{"compound": "1L-PtTeS/1L-MoSeS", "method": "r²SCAN+rVV10", "binding energy per unit area [meV Å⁻²]": 16.5, "interlayer separation [Å]": 3.25, "interfacial dipole [eV]": 0.114}
{"compound": "1L-ZnPS3/1L-BiOI", "method": "r²SCAN+rVV10", "binding energy per unit area [meV Å⁻²]": 12.3, "interlayer separation [Å]": 3.62, "interfacial dipole [eV]": -0.0225}
{"compound": "1L-PtSeS/1L-MoSeTe", "method": "r²SCAN+rVV10", "binding energy per unit area [meV Å⁻²]": 16.5, "interlayer separation [Å]": 3.59, "interfacial dipole [eV]": 0.279}
{"compound": "1L-BiTeI/1L-CdPSe3", "method": "r²SCAN+rVV10", "binding energy per unit area [meV Å⁻²]": 11.2, "interlayer separation [Å]": 3.63, "interfacial dipole [eV]": 0.0187}
{"compound": "1L-BiTeBr/1L-MoSi2N4", "method": "r²SCAN+rVV10", "binding energy per unit area [meV Å⁻²]": 13.8, "interlayer separation [Å]": 3.34, "interfacial dipole [eV]": 0.0637}
{"compound": "1L-MoS2/1L-phosphorene", "method": "r²SCAN+rVV10", "binding energy per unit area [meV Å⁻²]": 19.1, "interlayer separation [Å]": 3.40, "interfacial dipole [eV]": 0.0236}
{"compound": "1L-MgPSe3/1L-PtO2", "method": "r²SCAN+rVV10", "binding energy per unit area [meV Å⁻²]": 14.6, "interlayer separation [Å]": 3.13, "interfacial dipole [eV]": -0.164}
{"compound": "1L-ZrSeS/1L-MoSSe", "method": "r²SCAN+rVV10", "binding energy per unit area [meV Å⁻²]": 15.6, "interlayer separation [Å]": 3.45, "interfacial dipole [eV]": 0.0711}
{"compound": "1L-HfSSe/1L-MoTe2", "method": "r²SCAN+rVV10", "binding energy per unit area [meV Å⁻²]": 15.7, "interlayer separation [Å]": 3.66, "interfacial dipole [eV]": 0.134}
{"compound": "1L-WSSe/1L-PtSeS", "method": "r²SCAN+rVV10", "binding energy per unit area [meV Å⁻²]": 16.4, "interlayer separation [Å]": 3.44, "interfacial dipole [eV]": -0.161}
{"compound": "PtTeS on PtTeSe", "method": "r²SCAN+rVV10", "binding energy per unit area [meV Å⁻²]": 15.6, "interlayer separation [Å]": 3.20, "interfacial dipole [eV]": 0.201}
{"compound": "1L-BiClTe/1L-GaS", "method": "r²SCAN+rVV10", "binding energy per unit area [meV Å⁻²]": 11.7, "interlayer separation [Å]": 3.61, "interfacial dipole [eV]": 0.0227}